Calculated properties

Crystal & Symmetry & System & Method & Remark & Result \\
\hline
Mo₂NbSi₆ & C222, #21 & +1% isotropic strain within the (001) plane & DFT-r2SCAN & - & wavenumber of the lowest-lying optical phonon at the Brillouin zone centre (negative if imaginary) 180.7 1/cm \\
NbW4Mo & C2/m & - & DFT-r2SCAN & without LO-TO splitting & top zone-centre optical mode 272 1/cm \\
SnBrI3 & P21 & - & rVV10 & doubtful & electron band mass 1.04 m₀ \\
Al₃PdZr₂ & R3̄m, #166 & - & DFT-HSE06 & - & wavenumber of the lowest-lying optical phonon at the Brillouin zone centre (negative if imaginary) 118.3 1/cm \\
Al₂TaTi₃N₂ & P3m1, #156 & - & PET-MAD-S 1.6 (machine-learned potential) & - & volume 13.3 Å³ per atom \\
BaHBrCl & Pm, #6 & P = 4 GPa & DFT-HSE06 & - & volume 24.4 Å³ per atom \\
Al₅Mo & P6₃22, #182 & - & PET-OMAD-S (machine-learned potential) & without LO-TO splitting & top zone-centre optical mode 393 1/cm \\
Pb₄SSe₂Te & P4/mmm, #123 & -0.5% isotropic strain within the (001) plane & ωB97X & - & calculated direct band gap 4.173 eV \\
Ga₂PtRhTi₂ & P6̄m2, #187 & - & DFT-r2SCAN & - & unit cell dimension a 4.388 Å; lattice parameter c 5.336 Å; crystallographic density Dx 9.949 g/cm3; mean NN distance 2.555 Å; shortest Ti nearest-neighbour distance 2.599 Å; distance from Ti to its farthest first-shell neighbor 2.879 Å \\
In₂ScYN₄ & Cmmm, #65 & - & DFT-r2SCAN & without LO-TO splitting & top zone-centre optical mode 602 1/cm \\
InNaSi & P4/nmm, #129 & - & WC & - & electronic density of states near the Fermi level (within about 0.2 eV) 0.164 states/eV per atom \\
Tl₂BaTe₄ & P4/nbm, #125 & - & DFT-PBEsol & - & wavenumber of the lowest-lying optical phonon at the Brillouin zone centre (negative if imaginary) 14.45 1/cm \\
Na2CdSnSe4 & I-4 & - & DFT-r2SCAN & - & orientationally averaged effective hole mass (harmonic average) 0.578 m₀; Γ-point frequency of the computational cell's topmost phonon branch 235.3 1/cm \\
Ni₂SrSi₂ & I4/mmm, #139 & - & DFT-PBEsol & without LO-TO splitting & top zone-centre optical mode 352 1/cm \\
Al₂ZrSrBa₂O₉ & P3̄m1, #164 & - & DFT-r2SCAN & - & crystallographic density Dx 5.731 g/cm3; mean NN distance 2.105 Å; unit cell dimension a 5.623 Å; lattice parameter c 6.892 Å; average distance between Sr and its 12 nearest neighbours 2.787 Å; average distance between Ba and its 12 nearest neighbours 2.827 Å \\
AlInMgO₄ & Imma, #74 & - & MACE-MPA-0 (machine-learned potential) & - & volume 11.5 Å³ per atom \\
ZnCoHf & Cmcm, #63 & +1.5% axial strain in the [100] direction & DFT-r2SCAN & - & distance from Zn to its farthest first-shell neighbor 2.526 Å; mean transverse strain ε_trans -0.511 % \\
CoTa₂ & I4/mcm, #140 & - & EAM (force field) & without LO-TO splitting & top zone-centre optical mode 304 1/cm \\
half-Heusler IrTiAs & - & - & mBJ & - & electron band mass 0.64 m₀ \\
WLaN₂ & P4/mmm, #123 & - & vdW-DF-C09 & - & electronic density of states near the Fermi level (within about 0.2 eV) 0.340 states/eV per atom; ⟨vF⟩ 6.623 10⁵ m/s \\
Pb₂Sb₂O₇ (lead antimonate) & C2/m, #12 & - & Hartree-Fock & - & wavenumber of the lowest-lying optical phonon at the Brillouin zone centre (negative if imaginary) 36.64 1/cm \\
RbScTe2 & P63/mmc & +0.8% biaxial strain in the (0001) plane & PET-OMAD-S (machine-learned potential) & - & volume 33.1 Å³ per atom \\
LiScNiSn & F-43m & - & DFT-PBEsol & without LO-TO splitting & top zone-centre optical mode 413 1/cm \\
Ba2ScVO6 & Fm-3m & - & DFT (LDA) & - & electron band mass 0.81 m₀ \\
Ga₂Ba₃O₆ & I4/mmm, #139 & - & DFT-r2SCAN & - & calculated Eg 1.38 eV \\
In₂HfY₂ & Immm, #71 & - & DFT-PBEsol & - & volume 26.1 Å³ per atom \\
MgSc2Hf & P4/mmm & - & DFT-r2SCAN & - & volume 23.4 Å³ per atom \\
AlMo₂Ti₃ & P4/mmm, #123 & - & HSEsol & - & calculated Eg 0.00 eV \\
W₅Ta₄ & P3̄m1, #164 & - & DFT-PBEsol & - & elastic stiffness coefficient c33 409.2 GPa; elastic stiffness coefficient c44 111.9 GPa; VRH Poisson's ratio 0.331; isotropic aggregate VP 4.689 km s⁻¹; shear sound speed (polycrystalline) 2.359 km s⁻¹; Debye temperature from elastic constants 309.8 K \\
Pt₂YLa & Amm2, #38 & +0.8% isotropic strain within the (001) plane & DFT-PBEsol & - & wavenumber of the lowest-lying optical phonon at the Brillouin zone centre (negative if imaginary) 65.78 1/cm \\
Ca4CoCuAg2N2 & I4/mmm & on the lattice of Sr4CoCuAg2N2 & DFT-PBEsol & without LO-TO splitting & top zone-centre optical mode 757 1/cm \\
SrCaAlTaO6 & F-43m & - & DFT-PBEsol & - & formation energy per atom -3.14 eV atom⁻¹ \\